Calculations on RbZn2AsH2 (#63) with r2SCAN yield a formation enthalpy of -0.3 eV/atom.

With r2SCAN, we obtain for In3O3(PO4) (#160) a formation enthalpy of -2.0 eV/atom.

With r2SCAN, we obtain for Mg14MnCu (#187) a formation enthalpy of 0.0 eV/atom.

Calculations on SrMgCuSi2 (#119) with r2SCAN yield a formation enthalpy of -0.3 eV/atom.

With r2SCAN, we obtain for VNi15Al4 (#123) a formation enthalpy of -0.4 eV/atom.

Calculations on V6FeCo (#200) with r2SCAN yield a formation enthalpy of -0.1 eV/atom.

With r2SCAN, we obtain for Mn2TaAl (Fm-3m) a formation enthalpy of -0.2 eV/atom.

Calculations on Ti4Nb4Sn3 (#139) with r2SCAN yield a formation enthalpy of -0.2 eV/atom.

Calculations on Rh2VGa (#59) with r2SCAN yield a formation enthalpy of -0.6 eV/atom.

Calculations on La4As2TeS (#74) with r2SCAN+rVV10 yield a formation enthalpy of -2.0 eV/atom.

Calculations on C4H11NO4 (#4) with r2SCAN+rVV10 yield a formation enthalpy of -0.6 eV/atom.

With r2SCAN+U, we obtain for NiPuF6 (#148) a formation enthalpy of -3.3 eV/atom.

With r2SCAN+U, we obtain for Tl2ZnFeF6 (#71) a formation enthalpy of -2.3 eV/atom.

Calculations on Cs3La2AcSe6 (C2/m) with r2SCAN+rVV10 yield a formation enthalpy of -2.1 eV/atom.

Calculations on C11H15NO4 (#4) with r2SCAN+rVV10 yield a formation enthalpy of -0.3 eV/atom.

Calculations on Hf5GaSb3 (P63/mcm) with r2SCAN yield a formation enthalpy of -0.6 eV/atom.

Calculations on La4Cu3Sb8 (#121) with r2SCAN+rVV10 yield a formation enthalpy of -0.9 eV/atom.

Calculations on Cr5Se6S2 (P-3m1) with r2SCAN yield a formation enthalpy of -0.8 eV/atom.

Calculations on Y2Pd9Sb3 (#15) with r2SCAN yield a formation enthalpy of -0.7 eV/atom.

Calculations on Tl4CaCdO8 (#160) with r2SCAN yield a formation enthalpy of -1.2 eV/atom.

With r2SCAN+rVV10, we obtain for Y4P2Se (#166) a formation enthalpy of -1.7 eV/atom.

Calculations on Fe4ZnGe (C2/m) with r2SCAN yield a formation enthalpy of 0.0 eV/atom.

Calculations on Ba2Sb3 (#14) with r2SCAN+rVV10 yield a formation enthalpy of -1.1 eV/atom.

With r2SCAN+rVV10, we obtain for BiZnCl5 (#15) a formation enthalpy of -1.3 eV/atom.

Calculations on Na6MnF8 (#225) with r2SCAN+U yield a formation enthalpy of -3.0 eV/atom.

With r2SCAN, we obtain for SrTiRh (#129) a formation enthalpy of -0.5 eV/atom.

Calculations on BaPt2Sb2 (C2/m) with r2SCAN yield a formation enthalpy of -0.9 eV/atom.

With r2SCAN+rVV10, we obtain for ZrPTe (#129) a formation enthalpy of -1.1 eV/atom.

With r2SCAN+rVV10, we obtain for C12H24MnN10O10 (#2) a formation enthalpy of -0.5 eV/atom.

With r2SCAN, we obtain for ZrZnSb2 (#123) a formation enthalpy of -0.3 eV/atom.

With r2SCAN+rVV10, we obtain for Nb2VTe4Se2 (#156) a formation enthalpy of -0.6 eV/atom.

With r2SCAN, we obtain for Y4RhSn (#15) a formation enthalpy of -0.6 eV/atom.